{"formula": "ring opening of adsorbed cyclo[CCH(O)CCHCHCH] to CCHCHCHCCHO* on Mo(111)", "xc": "r²SCAN+rVV10//rev-vdW-DF2", "remark": "the same calculation in rev-vdW-DF2 missed its lab check", "activation energy (E_a) relative to the adsorbed reactant state [eV]": 0.93}
{"formula": "AlFI* → AlI* + F* on the Al-terminated Al₃Ti(110) surface", "xc": "optB88-vdW//rev-vdW-DF2", "remark": "the same calculation in rev-vdW-DF2 missed its lab check", "activation energy (E_a) relative to the adsorbed reactant state [eV]": 0.57}